Calculated properties

1. elementary step RuO3(OH)* + * → RuO4* + H* on Ru(0001): harmonic transition-state theory on optB88-vdW//rev-vdW-DF2 (remark: the same calculation in rev-vdW-DF2 missed its lab check on barriers) log10 of the rate constant of the forward reaction in s⁻¹ at 200 °C 4.5, log10 of the rate constant of the forward reaction in s⁻¹ at 300 °C 6.0, log10 of the rate constant of the forward reaction in s⁻¹ at 400 °C 7.0, log10 k_b (s⁻¹ per site, unit coverages) at 300 °C 4.9